{"formula": "solid Ga(acac)(Me)2", "case": "molecular crystal, space group P-1, 2 formula units per primitive cell, hypothetical packing copied from the In analogue", "xc": "rev-vdW-DF2", "calculated density [g/cm³]": 1.517, "Γ-point frequency of the lowest optical branch [cm^-1]": 43}
{"formula": "wurtzite GaN doped with Mg on 18.8% of cation sites and charge-compensated by vacancies on 6.25% of the N sites", "case": "zero stress, one Ga39Mg9N45 special quasirandom structure (SQS)", "xc": "r2SCAN+rVV10", "calculated density [g/cm³]": 5.223, "effective polar phonon frequency for E ⊥ c [cm^-1]": 538, "effective polar phonon frequency (∥ c) [cm^-1]": 514}
{"formula": "tetragonal (P42/nmc) HfO2 with Y on 6.25% of the cation sites and compensating vacancies on 1.56% of the O sites", "case": "clamped to the polar phase's (001) plane at +2% biaxial strain, in its own lowest orientation, one quasi-random Hf30Y2O63 cell", "xc": "r2SCAN+rVV10", "remark": "the tetragonal cell is distorted, and is tetragonal only on average", "calculated density [g/cm³]": 9.771, "effective IR-active phonon frequency [cm^-1]": 257}
{"formula": "wurtzite GaN with La on 33.3% of the cation sites", "case": "(0001) film at 0% biaxial strain, one quasi-random Ga32La16N48 cell", "xc": "r2SCAN+rVV10", "calculated density [g/cm³]": 6.301, "effective polar phonon frequency for E ⊥ c [cm^-1]": 364, "effective polar phonon frequency (∥ c) [cm^-1]": 342}